Simulation summary

GGA-PBEsol gives tetragonal BaO6SrZr2 [P4/mmm] (-1.5% biaxial strain parallel to (001)) a cell volume per atom of 14.0 Å^3/atom.
GGA-PBEsol gives orthorhombic CsI3Pb [Amm2] a volumetric mass density of 5.093 g/cc, a mean nearest-neighbour distance of 3.300 angstrom, an a-axis lattice constant of 6.369 angstrom, a b-axis length of 12.15 angstrom, a c-axis length of 12.15 angstrom and a closest interatomic contact involving lead of 3.150 angstrom.
GGA-PBEsol gives wurtzite BeSe [P6_3mc] (-3% biaxial strain parallel to (0001)) a cell volume per atom of 16.1 Å^3/atom.
In experiments on unstrained BaNi2P2O8 (R-3), a = 4.81, c = 23.22 Å (4.2 K). GGA-PBEsol predicts that BaNi2P2O8 [R-3] (+1.5% biaxial strain in the (10-10) plane) has a c-axis length of 23.59 angstrom, a volumetric mass density of 4.742 g/cc, a mean nearest-neighbour distance of 1.724 angstrom, a shortest bond length from O to its first coordination sphere of 1.528 angstrom, a longest center-to-vertex distance in the O coordination polyhedron of 1.569 angstrom and an ε_zz (z normal to the (10-10) plane) of -0.892 %.
GGA-PBE gives FeCoPdNi [Pmmm] a cell volume per atom of 12.4 Å^3/atom.
PET-OMat-S (machine-learned potential) predicts that monoclinic B8MnV [P2/m] has a lowest ω_opt(Γ) (< 0 if imaginary) of 218.6 cm^-1.
GGA-PBE predicts that trigonal N3NbZr2 [P-3m1] (+2% biaxial strain parallel to (0001)) has a DOS near E_F (about ±0.2 eV) of 0.373 states/eV per atom.
GGA-PBEsol gives trigonal Cd4S3Se [P3m1] a lowest ω_opt(Γ) (< 0 if imaginary) of 19.00 cm^-1.